First-principles data

Within r2SCAN meta-GGA, P on the Zr site (P(Zr)) in monoclinic ZrO₂ (P2₁/c) is found to have a distance from the P atom to its nearest neighbour, O (charge +1) of 1.54 Å, a displacement of the P atom from the lattice site (charge +1) of 0.67 Å, a distance from the P atom to its nearest neighbour, O (charge -1) of 1.64 Å and a displacement of the P atom from the lattice site (charge -1) of 0.59 Å. Within HSE06 hybrid DFT, P on Si's site in HfSiO4 (I41/amd) (remark: this charge state isn't settled) is found to have a distance from the P atom to its nearest neighbour, O (charge +1) of 1.53 Å, a displacement of the P atom from the lattice site (charge +1) of 0.00 Å, a distance from the P atom to its nearest neighbour, O (charge -1) of 1.56 Å, a displacement of the P atom from the lattice site (charge -1) of 1.10 Å, a distance from the P atom to its nearest neighbour, O (charge -3) of 1.68 Å and a displacement of the P atom from the lattice site (charge -3) of 0.90 Å. P on the Dy site (P(Dy)) in Dy₂O₃ (Ia3̄) (substitutional site 8a, coordination number 6 with O ligands, mean bond length at the site 2.28 Å) was studied in HSE06 hybrid DFT, where its distance from the P atom to its nearest neighbour, O (charge +2) equals 1.54 Å, its displacement of the P atom from the lattice site (charge +2) equals 0.69 Å, its distance from the P atom to its nearest neighbour, O (charge 0) equals 1.67 Å and its displacement of the P atom from the lattice site (charge 0) equals 0.54 Å. P on the La site (P(La)) in hexagonal La₂O₃ (P3̄m1) was studied in HSE06 hybrid DFT, where its distance from the P atom to its nearest neighbour, O (charge +2) equals 1.54 Å, its displacement of the P atom from the lattice site (charge +2) equals 0.85 Å, its distance from the P atom to its nearest neighbour, O (charge 0) equals 1.64 Å and its displacement of the P atom from the lattice site (charge 0) equals 0.10 Å. Interstitial P in bixbyite In2O3 (Ia-3) was studied in HSE06 hybrid DFT, where its distance from the P atom to its nearest neighbour, O (charge +5) equals 1.53 Å, its distance from the P atom to its nearest neighbour, O (charge +4) equals 1.53 Å and its distance from the P atom to its nearest neighbour, O (charge +3) equals 1.60 Å. Within DD-RSH-CAM, P on the Li site (P(Li)) in ferroelectric NbLiO₃ (R3c) is found to have a distance from the P atom to its nearest neighbour, O (charge +4) of 1.70 Å, a displacement of the P atom from the lattice site (charge +4) of 0.28 Å, a distance from the P atom to its nearest neighbour, O (charge +2) of 1.62 Å, a displacement of the P atom from the lattice site (charge +2) of 0.56 Å, a distance from the P atom to its nearest neighbour, O (charge +1) of 1.63 Å and a displacement of the P atom from the lattice site (charge +1) of 0.56 Å. P on the Zr site (P(Zr)) in orthorhombic perovskite ZrPbO₃ (Pbam) was studied in r2SCAN meta-GGA, where its distance from the P atom to its nearest neighbour, O (charge +1) equals 1.54 Å, its displacement of the P atom from the lattice site (charge +1) equals 0.76 Å, its distance from the P atom to its nearest neighbour, O (charge -1) equals 1.60 Å and its displacement of the P atom from the lattice site (charge -1) equals 0.64 Å. Within r2SCAN meta-GGA, P on the O site (P(O)) in ceria (CeO₂) is found to have a distance from the P atom to its nearest neighbour, O (charge +7) of 1.53 Å, a displacement of the P atom from the lattice site (charge +7) of 1.61 Å, a distance from the P atom to its nearest neighbour, O (charge +5) of 1.59 Å, a displacement of the P atom from the lattice site (charge +5) of 0.49 Å, a distance from the P atom to its nearest neighbour, O (charge +3) of 1.60 Å and a displacement of the P atom from the lattice site (charge +3) of 0.59 Å. Within r2SCAN meta-GGA, the P interstitial (Pᵢ) in corundum (Al₂O₃) is found to have a distance from the P atom to its nearest neighbour, O (charge +5) of 1.62 Å, a distance from the P atom to its nearest neighbour, O (charge +4) of 1.59 Å, a distance from the P atom to its nearest neighbour, O (charge +3) of 1.59 Å, a distance from the P atom to its nearest neighbour, O (charge +1) of 1.78 Å, a distance from the P atom to its nearest neighbour, O (charge -1) of 1.63 Å and a distance from the P atom to its nearest neighbour, Al (charge -3) of 2.12 Å. Within DD-RSH-CAM, P on the Ti site (P(Ti)) in tetragonal perovskite TiBaO₃ (remark: the perfect host is probably unstable at 0 K) is found to have a distance from the P atom to its nearest neighbour, O (charge +1) of 1.52 Å, a displacement of the P atom from the lattice site (charge +1) of 0.55 Å, a distance from the P atom to its nearest neighbour, O (charge 0) of 1.52 Å and a displacement of the P atom from the lattice site (charge 0) of 0.66 Å. Within HSE06 hybrid DFT, P on Al's site in YAG (Y3Al5O12) (Ia-3d) (on the 24d site with 4 O neighbours at a mean 1.77 Å) is found to have a distance from the P atom to its nearest neighbour, O (charge +2) of 1.54 Å, a displacement of the P atom from the lattice site (charge +2) of 0.00 Å, a distance from the P atom to its nearest neighbour, O (charge 0) of 1.59 Å and a displacement of the P atom from the lattice site (charge 0) of 1.07 Å. P on Te's site in α-TeO2 (P41212) was studied in DD-RSH-CAM, where its distance from the P atom to its nearest neighbour, O (charge +1) equals 1.50 Å, its displacement of the P atom from the lattice site (charge +1) equals 0.53 Å, its distance from the P atom to its nearest neighbour, O (charge 0) equals 1.46 Å, its displacement of the P atom from the lattice site (charge 0) equals 0.61 Å, its distance from the P atom to its nearest neighbour, O (charge -1) equals 1.45 Å and its displacement of the P atom from the lattice site (charge -1) equals 0.66 Å. Within HSE06 hybrid DFT, P on the Pb site (P(Pb)) in tetragonal perovskite TiPbO₃ is found to have a distance from the P atom to its nearest neighbour, O (charge +3) of 1.45 Å, a displacement of the P atom from the lattice site (charge +3) of 1.02 Å, a distance from the P atom to its nearest neighbour, O (charge +1) of 1.64 Å, a displacement of the P atom from the lattice site (charge +1) of 0.88 Å, a distance from the P atom to its nearest neighbour, O (charge 0) of 1.64 Å and a displacement of the P atom from the lattice site (charge 0) of 0.88 Å. P on the O site (P(O)) in cassiterite (SnO₂) was studied in r2SCAN meta-GGA, where its distance from the P atom to its nearest neighbour, O (charge +5) equals 1.61 Å, its displacement of the P atom from the lattice site (charge +5) equals 1.63 Å, its distance from the P atom to its nearest neighbour, O (charge +3) equals 1.64 Å, its displacement of the P atom from the lattice site (charge +3) equals 1.35 Å, its distance from the P atom to its nearest neighbour, O (charge +1) equals 1.72 Å and its displacement of the P atom from the lattice site (charge +1) equals 0.90 Å. The P interstitial (Pᵢ) in rhombohedral YOF (R3̄m) was studied in DD-RSH-CAM (remark: this charge state isn't settled), where its distance from the P atom to its nearest neighbour, O (charge +5) equals 1.51 Å, its distance from the P atom to its nearest neighbour, O (charge +3) equals 1.58 Å, its distance from the P atom to its nearest neighbour, O (charge +1) equals 1.66 Å, its distance from the P atom to its nearest neighbour, O (charge -1) equals 1.68 Å and its distance from the P atom to its nearest neighbour, Y (charge -3) equals 2.46 Å. Within DD-RSH-CAM, P on the Mg site (P(Mg)) in B1 MgO (remark: this charge state isn't settled) is found to have a distance from the P atom to its nearest neighbour, O (charge +3) of 1.73 Å, a displacement of the P atom from the lattice site (charge +3) of 0.00 Å, a distance from the P atom to its nearest neighbour, O (charge +1) of 1.67 Å and a displacement of the P atom from the lattice site (charge +1) of 0.40 Å.